Q: What does HSE06+D3 give for thallium indium disulfide (TlInS2) [I4/mcm, #140]?
A: The magnetic moment is 0.0 μB/atom.

Task: estimate the r2SCAN+rVV10 result for NaGeAsTe3 [P3m1, #156].
Answer: magnetic moment 0.0 μB/atom